First-principles data

- orthorhombic YAlO3 (Imma, #74), uniaxial strain ∥ [001]: +1.5%: LAK electron band mass 0.82 mₑ